Calculated properties

Formula & Symmetry & Case & Theory & Remark & Result \\
\hline
Ca3LaPd4 & P4/mmm & - & PBEsol & - & bulk modulus B 63 GPa \\
VPd7 & I4/mmm & - & SevenNet-l3i5 (machine-learned potential) & - & Hill-averaged shear modulus G_H 52.02 GPa; Hill-averaged Young's modulus 140.8 GPa; elastic constant C11 201.2 GPa; elastic constant C12 142.6 GPa; elastic constant C13 140.8 GPa; elastic constant C33 193.6 GPa \\
GaAlPAs & Pmm2 & - & PET-MAD-S 1.6 (machine-learned potential) & - & cell volume per atom 21.6 A^3/atom \\
SnCdPb2Te4 & Imma & Imma configuration, 62% heteroatomic pairs & PET-OMat-S (machine-learned potential) & - & bulk modulus B 40 GPa \\
KCN & Cc & pressurized to 2 GPa & PBEsol & - & cell volume per atom 19.9 A^3/atom \\
Ga2La & P6/mmm & -3.6% (11-20) biaxial strain, out-of-plane dimension fixed & r2SCAN & - & minimum optical phonon frequency ω_min at the Γ point (imaginary modes negative) 82.79 cm⁻¹ \\
TaW2Mo13 & P4/mmm & - & r2SCAN & - & volumetric mass density 11.81 g/cm3; mean nearest-neighbour distance 2.730 Å; unit-cell parameter a 6.321 Å; unit cell dimension c 6.321 Å; avg. NN distance at the W site (8 neighbors) 2.733 Å \\
Pb2Co2Ir2ZrHf & P-4m2 & - & LDA & doubtful: it includes the strain energy of another functional's geometry & formation energy -0.20 eV per atom \\
YIrF6 & R-3 & - & HSE06 & - & computed electronic band gap 4.44 eV \\
MgSr2I6 & C2/m & - & HSE06+D3(BJ) & - & computed minimum direct energy gap 4.172 eV \\
MgZrRuRh & P-43m & - & rev-vdW-DF2 & - & density of electronic states g(E) within roughly 0.4 eV on either side of the Fermi level 0.483 states/eV per atom \\
AlRb3F6 & I4/mmm & - & LDA & - & computed minimum direct energy gap 5.163 eV \\